Computed values

compound, symmetry, case, method, remark, result
single Ru adatom at a square-microfaceted A step of Ru(0001) whose edge has Mn in every third site, -, -, RPBE, the same calculation in r2SCAN+rVV10 missed its lab check on barriers; the added element's arrangement is assumed, "E_d on the upper terrace (hop mechanism) 0.726 eV; diffusion barrier for hopping along the lower step edge 1.304 eV; hopping barrier for interlayer transport down the step, measured from the upper-edge site 0.883 eV; Ehrlich–Schwoebel barrier for hopping (step-descent saddle energy minus terrace saddle energy) 0.390 eV; descent saddle-point energy for the exchange mechanism, relative to the upper-edge adsorption site 0.478 eV; Ehrlich–Schwoebel barrier for exchange (step-descent saddle energy minus terrace saddle energy) -0.015 eV"
cubic hafnium carbide (HfC), Fm-3m, "vacancy-assisted aluminum migration, replacing hafnium, with a hafnium-site vacancy as its partner", r²SCAN, -, Bader charge on Al in the most stable configuration 2.43 e; Al magnetic moment in the lowest-energy configuration 0 μ_B; relaxation volume in the lowest-energy state -2.4 Å3; shortest Al-C distance in the lowest-energy state 2.06 Å
aqueous cleavage of the Si-B bond of SiH2(OH)-BH3⁻ (a cluster model of boron-doped silicon) by acid hydrolysis with H3O⁺, -, "microsolvated by 3 additional H2O, c(etchant) = 1 mol/L, direct path without an adduct", LC-ωPBE-D3(BJ)/SMD//B3LYP-D4, "this method missed its lab check; probably too high, as the hydronium must stay beside the bond", Gibbs free energy barrier at 25 °C (largest rise from the reactants or any preceding minimum) 70.3 kJ/mol; log10 of the Eyring rate constant per bond (s⁻¹) at 25 °C and 1 M etchant 0.5
reaction Ni(CH2CHCH2)(Cp)* → Ni(CH2CHCH2)* + (Cp)* on Al/Ni-terminated NiAl(110) precovered with 4.3 C2H5 per nm², -, periodic surface cell of 0.94 square nanometres, RPBE//rev-vdW-DF2, "the layer rearranges into a higher form than its reference, and a lower one may exist; a lower path, on which other bonds change too, may exist; a lower path may have been missed; only an estimate, as no saddle converged; the reactant is unbound in this method, so this means little", activation energy from the adsorbed reactant 3.75 eV
alpha-Al2O3, R-3c, "Cl on O's site next to Ge on Al's site, in its lowest form at each charge", DD-r2SCAN, the supercell may bias an open shell's anisotropy; not checked against measurements, "∂E^f/∂ε_biax, (001) plane, tensile ε > 0, q = -1, E_F = VBM -862 meV/%; strain derivative of the defect formation energy for uniaxial stress along [100] (tensile strain positive), charge state -1, E_F at the VBM, minimum over defect orientations -344 meV/%; max ∂E_form/∂ε for [100] uniaxial stress, tension positive, maximum taken over orientations, charge state q = -1, ε_F = VBM -262 meV/%"
"hydroxylated α-cristobalite SiO2(101) (single silanols, 4.9 OH/nm²)", -, "band of the torsion of OH bonded to Si (one mode per cell) at the reacting site before the step O-Hf(C5H5)2Cl* + H2O → O-Hf(C5H5)2(OH)* + HCl (earlier: HfCp2Cl2 binds at O-H and loses Cl as HCl), slab model with a cell area of 1.6 nm²", PBEsol, "such values missed their lab check in r2SCAN+rVV10; less sure, as it couples to atoms that were held", wave number (harmonic) 526 cm^-1
cubic In2O3, -, "(Vac_{In}–Ti_{In}) defect complex, 6-fold O-coordinated In site (mean distance 2.18 Å) and 6-fold O-coordinated In site (mean distance 2.19 Å), total magnetic moment 2 μB for q = +2 and 1 μB for q = +1", HISS, "the same atoms are lower as another defect; such barriers missed their lab check, and real ones can be far lower", "E_b,n (classical, CC diagram, q = +2 before capture) 0.29 eV; Marcus barrier for conduction-band electron capture by the +2 charge state 0.31 eV"
the reactant complex of the gas-phase ligand exchange ZrCl4 + Ga(CH3)3 → Zr(CH3)Cl3 + Ga(CH3)2Cl, -, singlet, ωB97X-D3(BJ), -, r(Ga–Cl) for the bond made in the reaction 2.40 Å; gallium-chlorine bond order from Mayer analysis for the bond that the reaction forms 0.48